First-principles data

HSE06 gives a Se_As center (site 3 of 3) in InGa5PAs5 (P2) (on 1 of 10 sublattice sites) a computed largest gap near EF of 0.961 eV and a computed HOMO-LUMO gap of 0.000 eV.

PBEsol predicts that Tl2MnSiSe4 (I-42m) (remark: not the ground state) has a volume per atom of 25.2 Å^3/atom.

r²SCANh predicts that BaSrBi4O12 (C2/m) (remark: doubtful: it includes the strain energy of another functional's geometry) has a ΔH_mix relative to SrBi2O6 (P-31m) and BaBi2O6 (P-31m) of 6.391 meV/atom.

LDA predicts that a (10-11)-cut slab of PtAg (~9 Å slab cut parallel to {20-21} of the hexagonal parent structure, with Au occupying the outermost Ag sites) has an average DOS within approximately ±0.2 eV of the Fermi level of 0.858 states/eV per atom.

optB86b-vdW gives the (11-20) surface of MgCd3STe3 (P3m1) (11.1 Å film) a computed energy gap of 1.50 eV.

rev-vdW-DF2 predicts that a Ge_Pt center (next to 11 Pt and 1 Ti) in TiPt8 (I4/mmm) (2.5% Ge doping) has an average DOS within approximately ±0.4 eV of the Fermi level of 0.805 states/eV per atom.

HISS predicts that a (110) film of Cu8Sb (about 11 Å thick, with Ag for the outermost Cu) has a work function Φ of 4.63 eV.

HSE06 gives a Mo_Ti center (site 5 of 5) in HfTi5NbN7 (Imm2) (10% Mo doping) (remark: doubtful: the cells may differ in a second way, such as a distortion that only some of them made, so their differences needn't come from the stated change) an average DOS within approximately ±0.4 eV of the Fermi level of 0.252 states/eV per atom.

HSE06 gives a (11-20) slab of NaGeP (P6_3mc) (10.9 Å thick layer) a CBM depth below vacuum of 2.98 eV.

optB88-vdW predicts that Ir3Ni (Fmmm) has an average DOS within approximately ±0.4 eV of the Fermi level of 1.216 states/eV per atom.

LDA predicts that a neutral H interstitial in KCrSeTe (R3m) (28-atom cell) has a net spin magnetic moment per cell of 20 μ_B and a max. atomic spin moment ms of 3.477 μ_B.

HSE06 gives an As_Bi center in tetragonal zircon BiVO4 (on 1 of 6 sublattice sites) a computed largest gap near EF of 3.659 eV and a computed HOMO-LUMO gap of 3.659 eV.

LDA predicts that a (100) slab of SrIr2As2 (I4/mmm) (8.1 Å thick layer) (remark: doubtful: it includes the strain energy of another functional's geometry) has an E_surf of 1.31 J m⁻².

WC predicts that Pt substituting for Si in 3C-SiC (F-43m) (1 in 16) (remark: doubtful: it includes the strain energy of another functional's geometry) has an energy of substitution of 4.87 eV.

r²SCAN gives a (001) slab of ScPtAg (P4/nmm) (8.7 Å thick layer) an E_surf of 1.47 J m⁻².

HSE06+D3 predicts that FeTaNbS6 (P1) has a volume per atom of 18.2 Å^3/atom.

r²SCAN predicts that Si2C (P2/m) has a closest atom–atom distance of 1.645 Å.

HSE06 predicts that a Lu_Sc center in a sheet of ScI3 (on 1 of 8 sublattice sites) has a CBM depth below vacuum of 3.60 eV.

LDA predicts that a (10-10) slab of CaHgSn (P6_3mc) (12.5 Å thick layer) (remark: doubtful: it includes the strain energy of another functional's geometry) has an E_surf of 1.13 J m⁻².

OFR2 gives VPt4 (I4/m) an average DOS within approximately ±0.2 eV of the Fermi level of 1.204 states/eV per atom.

r²SCAN predicts that a Cr_Pd^× center (site 3 of 4) in ScCr2Pd9 (P4/mmm) (48 atoms/cell) (remark: not the ground state) has an average DOS within approximately ±0.4 eV of the Fermi level of 0.943 states/eV per atom, a spin polarisation near the Fermi level of 41.84 %, a net spin magnetic moment per cell of 29.31 μ_B and a max. atomic spin moment ms of 3.480 μ_B.

PBEsol predicts that InAl5N6 (P3m1) has a cell parameter a of 3.175 Å and a lattice parameter c of 15.46 Å.

rVV10 gives Zr2TiS6 (C2/m) (remark: without LO-TO splitting) a highest phonon wavenumber at q = 0 (without LO–TO splitting) of 331 cm-1.

rVV10 predicts that Cu substituting for Ge (site 2 of 2) in Ge2Sb4S3Te5 (Cm) (1 in 6) (remark: doubtful) has a net spin magnetic moment per cell of 0.084 μ_B and a max. atomic spin moment ms of 0.012 μ_B.